HfRu3Zr2 [P4/mmm, #123] (under uniaxial strain of -4.5% in the [001] direction, other dimensions fixed) was studied in AM05, where its density of states within about 0.2 eV of the Fermi level equals 0.307 states/eV per atom, its energy relative to the unstrained cell equals 43.31 meV/atom and its uniaxial stress, positive in tension equals -19.37 GPa.